Simulation summary

With PBEsol+U, we obtain for ZnCd2Se3 (P3m1) a volume per atom of 26.1 Å³ per atom.
With WC, we obtain for Co$_4$CuAgAl$_2$ (No. 65) ((001)-plane biaxial strain: +4.5%) a volume per atom of 12.8 Å³ per atom.
Calculations on molybdenum trisulfide (No. 130) with r2SCAN+D3(BJ) yield a highest zone-center phonon frequency of the computed cell of 565.0 cm-1.
Calculations on 8H-zinc sulfide (No. 186) with TASK yield a calculated direct band gap of 3.793 eV. Measurements on it find a band gap of 3.83 eV (8H).